cubic Cd8Te7S in F-43m; HSE06 with spin-orbit coupling where it matters, averaged at 300 K, over all directions; average hole effective mass (HSE06): 0.54 m₀
MgIn2Te4 in I-4; HSE06 with spin-orbit coupling where it matters, averaged at 300 K, over all directions; average hole effective mass (HSE06): 0.64 m₀
CdAlSbSe in R3m; HSE06 with spin-orbit coupling where it matters, averaged at 300 K, over all directions; average hole effective mass (HSE06): 0.28 m₀
cubic BiRhS in P213; HSE06 with spin-orbit coupling where it matters, averaged at 300 K, over all directions; average hole effective mass (HSE06): 0.38 m₀
CuPt-ordered GaAlAs2 in R3m; HSE06 with spin-orbit coupling where it matters, averaged at 300 K, over all directions; average hole effective mass (HSE06): 0.47 m₀
trechmannite (AgAsS2); HSE06 with spin-orbit coupling where it matters, averaged at 300 K, over all directions; average hole effective mass (HSE06): 1.93 m₀